First-principles data

Compound	Space group	lab value	Method	Remark	E<sub>f</sub> [eV/atom]
BaAu2SiO3Se	P1	-	DFT-r2SCAN	-	-1.6
LiNaTe	F-43m	-	DFT-r2SCAN	-	-1.1
Al<sub>2</sub>In<sub>3</sub>N<sub>4</sub>As	R3m	-	WC	doubtful: it includes the strain energy of another functional's geometry	-0.4
HgCdSe<sub>2</sub>	P3m1	-	SevenNet-l3i5 (machine-learned potential)	-	-0.4
La<sub>4</sub>Sr<sub>3</sub>O<sub>9</sub>	R32	-	DFT (LDA)	doubtful: it includes the strain energy of another functional's geometry	-3.4
SnB2ZrS3O3	P1	-	DFT-r2SCAN	-	-1.7
Pb<sub>3</sub>HgSe<sub>4</sub>	P-43m	-	DFT-PBEsol	-	-0.2
Hg<sub>3</sub>GeSe<sub>4</sub>	C2	-	rVV10	-	-0.1
RuRh2Al3	P4/mmm	-	DFT (LDA)	-	-1.0
lithium niobite (NbLiO<sub>2</sub>)	-	-	DFT-r2SCAN	-	-2.7
Ru<sub>4</sub>NbHfTi<sub>2</sub>	P4/mmm	-	DFT-HSE06	-	-0.8
NbLiK<sub>2</sub>O<sub>4</sub>	I-4	-	DFT (LDA)	doubtful: it includes the strain energy of another functional's geometry	-2.5
ZnLaYAl	F-43m	-	DFT-r2SCAN	-	-0.4
Fe<sub>2</sub>MnGe<sub>3</sub>	Cmmm	-	MS1	doubtful: it includes the strain energy of another functional's geometry	-0.2
CrSi<sub>2</sub>	I4/mmm	CrSi2 (P6222): formation enthalpy -77.4 kJ/mol (298.15 K)	SevenNet-0 (machine-learned potential)	-	-0.4
Ni4Mn3Cu	Fmm2	-	DFT (LDA)	doubtful: it includes the strain energy of another functional's geometry	0.3